adsorbate-free AlN(101̄0), band of the symmetric Si-C stretch of CH3 bonded to Si (mixed with the antisymmetric Al-N stretch of N bonded to three Al and Si; the lower in wavenumber of 2 such; one mode per cell) at the reacting site after the step SiMe3(NMe2) → SiMe3* + NMe2*, cell area 0.9 nm² by DFT-PBEsol (remark: the product may have lower forms) -> wave number (harmonic) 631 cm^-1
α-cristobalite SiO2(101) with 4.9 single silanols per nm², band of the bend of OH bonded to Si (mixed with the Si-O stretch of OH bonded to Si; motion of the slab's own bonds; 3 modes per cell) at the reacting site after the step O-H* + HfI4 → O-HfI3* + HI, 1.6 nm² cell by rev-vdW-DF2 (remark: such values missed their lab check in r2SCAN+rVV10; the product may have lower forms; less sure, as it couples to atoms that were held) -> harmonic vibrational frequency (intensity-weighted average) 856 cm^-1
clean germanium (100) surface with p(2×2) dimer buckling, band of the symmetric C-H stretch of CH3 bonded to N (one mode per cell) at the reacting site after the step SiMe3(NMe2) → SiMe3* + NMe2*, cell area 1.3 nm² by DFT-PBEsol (remark: the product may have lower forms) -> wave number (harmonic) 2844 cm^-1
amorphous InGaZnO₄ with 6.9 OH/nm², band of the bend of OH bonded to two Zn (mixed with the bend of OH bonded to Ga; the higher in wavenumber of 2 such; one mode per cell) at the reacting site before the step O-SiH3* + H2O → O-SiH2(OH)* + H2 (earlier: SiH3(NiPr2) binds at O-H and loses NiPr2 as HNiPr2), cell area 1.2 nm² by r2SCAN+rVV10 (remark: such values missed their lab check in r2SCAN+rVV10; one small patch, and a learned potential made the glass) -> wave number (harmonic) 854 cm^-1
Si₀.₅Ge₀.₅(100) with OH bonded to each dimer's Si and H bonded to its Ge, alternating from side to side along the dimer row, band of the O-H stretch of weakly hydrogen-bonded OH bonded to Si (2 modes per cell) at the reacting site after the step O-H* + SiMe3(NMe2) → O-SiMe3* + HNMe2, cell area 1.2 nm² by rev-vdW-DF2 (remark: one random arrangement of the alloy; the product may have lower forms) -> harmonic vibrational frequency (intensity-weighted average) 3644 cm^-1
amorphous HfO₂ with 6.7 OH/nm², band of the O-H stretch of OH bonded to two Hf (the lower in wavenumber of 2 such; one mode per cell) at the reacting site before the step O-H* + O-HfCl3* → (O)2HfCl2* + HCl (earlier: HfCl4 binds at O-H and loses Cl as HCl), cell area 1.2 nm² by rev-vdW-DF2 (remark: such values missed their lab check in r2SCAN+rVV10; one small patch, and a learned potential made the glass) -> wave number (harmonic) 3626 cm^-1
zinc-blende GaAs (space group F-43m), Mg on Ga's site next to O on As's site, charge 0, Cs symmetry, local vibrational mode: the highest of 4, shared by the defect's Mg and O by RPBE at r2SCAN's lattice -> harmonic mode frequency ω (64-site supercell, Brillouin zone sampled at one point) 482 cm^-1
zinc-blende GaP (space group F-43m), N on P's site next to interstitial H, charge +1, C3v symmetry, local vibrational mode: the highest of 4, mainly a stretch of N-H by PBEsol at r2SCAN's lattice -> harmonic mode frequency ω (64-site supercell, Brillouin zone sampled at one point) 3238 cm^-1
bare Ta(110), band of the bend of CH bonded to two C and Ta (mixed with the C-C stretch of CH bonded to two C and Ta; bend of CH bonded to two C and two Ta; the higher in wavenumber of 2 such; one mode per cell) at the reacting site after the step RuCp2 → Ru(C5H5)* + C5H5*, 1.2 nm² cell by rev-vdW-DF2 (remark: such values missed their lab check in r2SCAN+rVV10; the product may have lower forms) -> wave number (harmonic) 1280 cm^-1
bixbyite In₂O₃, nitrogen–molybdenum defect pair (N_O–Mo_In), charge +1, C1 symmetry, local vibrational mode: the 2nd highest of 2, in a phonon gap by HSE06 at r2SCAN's lattice (remark: its lab check passed, but had no case like this; may lie within the host's longitudinal optical band) -> wave number within the harmonic approximation 271 cm^-1
clean silicon (100) surface with p(2×2) dimer buckling, band of the skeletal bend at CH bonded to two C and Hf (mixed with the bend of CH bonded to two C and Hf; skeletal bend at Hf bonded to five C, two N and two Si; the higher in wavenumber of 2 such; one mode per cell) at the reacting site after the step HfCp(NMe2)3 → Hf(C5H5)(NMe2)2* + NMe2*, cell area 1.2 nm² by DFT-PBEsol (remark: the product may have lower forms) -> wave number (harmonic) 829 cm^-1
adsorbate-free hexagonal La₂O₃(0001), band of the C-H stretch of CH3 bonded to N (the 2nd highest in wavenumber of 3 such; one mode per cell) at the reacting site after the step SiMe3(NMe2) → SiMe3* + NMe2*, cell area 1.2 nm² by r2SCAN+rVV10 (remark: such values missed their lab check in r2SCAN+rVV10; the product may have lower forms) -> wave number (harmonic) 2855 cm^-1, anharmonic wavenumber ν̃_anh (Morse approximation) 2708 cm^-1, vibrational wavenumber in the harmonic approximation with hydrogen exchanged for deuterium 2086 cm^-1
β-Si3N4(0001) with 6.0 NH2 and 6.0 NH per nm², band of the antisymmetric N-H stretch of NH2 bonded to Hf and N (one mode per cell) at the reacting site after the step N-HfCl3* + N2H4 → N-HfCl2(NHNH2)* + HCl (earlier: HfCl4 binds at N-H and loses Cl as HCl), 1.5 nm² cell by DFT-PBEsol (remark: such values missed their lab check in r2SCAN+rVV10; the product may have lower forms) -> wave number (harmonic) 3401 cm^-1
clean Ru(0001), band of the symmetric N-C stretch of CH3 bonded to N (one mode per cell) at the reacting site before the step SiMe3* → SiMe2* + Me* (earlier: SiMe3(NMe2) dissociates at its bond to NMe2), cell area 1.0 nm² by rev-vdW-DF2 (remark: such values missed their lab check in r2SCAN+rVV10) -> wave number (harmonic) 902 cm^-1
zinc-blende CdTe (space group F-43m), vacancy of Te next to interstitial H, charge -1, C2v symmetry, local vibrational mode: the highest of 3, an asymmetric Cd-H-Cd stretch by DFT-r2SCAN (remark: the cell may be too small; rough, as the stretch pulls hard on its neighbours) -> wave number within the harmonic approximation 1217 cm^-1, harmonic mode frequency ω (64-site supercell, Brillouin zone sampled at one point) 1219 cm^-1, harmonic frequency with the defect's H replaced by D 862 cm^-1
clean Mo(110), band of the antisymmetric Si-C stretch of CH3 bonded to Mo and Si (one mode per cell) at the reacting site before the step Cl* + SiMe3* → SiMe3Cl (earlier: SiMe3Cl dissociates at its bond to Cl), cell area 1.1 nm² by rev-vdW-DF2 (remark: such values missed their lab check in r2SCAN+rVV10) -> wave number (harmonic) 628 cm^-1
4H-SiC, oxygen–scandium defect pair (Oᵢ–Sc_Si), 4H polytype, charge -1, Cs symmetry, local vibrational mode: the highest of 3, an asymmetric C-O-Si stretch by RPBE at r2SCAN's lattice -> wave number within the harmonic approximation 1195 cm^-1
alpha-Al₂O₃ (space group R3̄c), nitrogen–carbon defect pair (N_O–C_O), charge 0, C1 symmetry, local vibrational mode: the only one by PBEsol at r2SCAN's lattice (remark: its lab check passed, but had no case like this) -> wave number within the harmonic approximation 955 cm^-1
zinc blende InP (space group F4̄3m), hydrogen–oxygen defect pair (Hᵢ–O_P), charge +2, Cs symmetry, local vibrational mode: the highest of 5, mainly a stretch of O-H by HSE06 at r2SCAN's lattice (remark: the structure may be metastable in r2SCAN) -> harmonic mode frequency ω (64-site supercell, Brillouin zone sampled at one point) 3705 cm^-1
2H-WS₂ (space group P6₃/mmc), carbon replacing sulfur (C_S), 2H polytype, at the measured lattice, charge -2, C3v symmetry, local vibrational mode: the 3rd highest of 3, mostly of atoms other than the defect's C, in a phonon gap by RPBE (remark: its lab check passed, but had no case like this) -> wave number within the harmonic approximation 191 cm^-1
monoclinic ZrO2 (space group P21/c), Si on Zr's site next to Sr on Zr's site, charge -2, C1 symmetry, local vibrational mode: the highest of 3, mainly a stretch of O-Si by RPBE at r2SCAN's lattice (remark: its lab check passed, but had no case like this; the structure may be metastable in r2SCAN) -> wave number within the harmonic approximation 965 cm^-1
wurtzite GaN, silicon–indium defect pair (Si_Ga–In_Ga), charge +1, C1 symmetry, local vibrational mode: the 2nd highest of 7, mainly a stretch of N-Si by PBEsol at r2SCAN's lattice -> wave number within the harmonic approximation 772 cm^-1
bare Ir(111), band of the C-C stretch of CH bonded to two C and Co (mixed with the bend of CH bonded to two C and Co; the higher in wavenumber of 2 such; 2 modes per cell) at the reacting site after the step CoCp(CO)2 → Co(C5H5)(CO)* + CO*, 1.0 nm² cell by r2SCAN+rVV10 (remark: such values missed their lab check in r2SCAN+rVV10; the product may have lower forms) -> harmonic vibrational frequency (intensity-weighted average) 1372 cm^-1, vibrational wavenumber in the harmonic approximation with hydrogen exchanged for deuterium 1338 cm^-1
clean Cu(110), band of the rock of CH3 bonded to Si (the higher in wavenumber of 2 such; 3 modes per cell) at the reacting site after the step SiMe3(NMe2) → SiMe3* + NMe2*, cell area 1.1 nm² by r2SCAN+rVV10 (remark: such values missed their lab check in r2SCAN+rVV10; the product may have lower forms) -> harmonic vibrational frequency (intensity-weighted average) 822 cm^-1, vibrational wavenumber in the harmonic approximation with hydrogen exchanged for deuterium 674 cm^-1
clean Rh(111), band of the bend of CH bonded to two C and Rh (mixed with the C-C stretch of CH bonded to two C and Rh; the 3rd highest in wavenumber of 6 such; 2 modes per cell) at the reacting site after the step RuCp2 → Ru(C5H5)* + C5H5*, cell area 1.0 nm² by r2SCAN+rVV10 (remark: such values missed their lab check in r2SCAN+rVV10; the product may have lower forms) -> harmonic vibrational frequency (intensity-weighted average) 1050 cm^-1, vibrational wavenumber in the harmonic approximation with hydrogen exchanged for deuterium 745 cm^-1
bare Pt(111), band of the Pt-O stretch of O bonded to Mo and Pt (mixed with the skeletal bend at Mo bonded to Cl, two O and three Pt; one mode per cell) at the reacting site after the step MoO2Cl2 → MoO2Cl* + Cl*, 1.1 nm² cell by r2SCAN+rVV10 (remark: such values missed their lab check in r2SCAN+rVV10; the product may have lower forms) -> wave number (harmonic) 366 cm^-1
bixbyite Sc₂O₃, nitrogen–fluorine defect pair (N_O–F_O), charge -1, C1 symmetry, local vibrational mode: the only one, mainly a stretch of Sc-N by HSE06 at r2SCAN's lattice (remark: its lab check passed, but had no case like this; may lie within the host's longitudinal optical band) -> wave number within the harmonic approximation 741 cm^-1
one-third dissociated H₂S monolayer on zinc-blende ZnS(110) (one molecule per surface Zn, fragments SH and H), band of the wag of SH2 bonded to Zn (the lower in wavenumber of 2 such; 2 modes per cell) at the reacting site before the step S-H* + SiMe3(NMe2) → S-SiMe3* + HNMe2, cell area 1.2 nm² by r2SCAN+rVV10 -> harmonic vibrational frequency (intensity-weighted average) 521 cm^-1, vibrational wavenumber in the harmonic approximation with hydrogen exchanged for deuterium 378 cm^-1
zincite (ZnO), vacancy–nitrogen defect pair (V_Zn–N_O), charge +1, C1 symmetry, local vibrational mode: the 2nd highest of 3, in a phonon gap by DFT-r2SCAN (remark: its lab check passed, but had no case like this; the defect's name may not fit its relaxed structure) -> wave number within the harmonic approximation 342 cm^-1, harmonic vibrational frequency with ¹⁸O substituted for ¹⁶O at an O site 1.24 Å from the defect N atom 341 cm^-1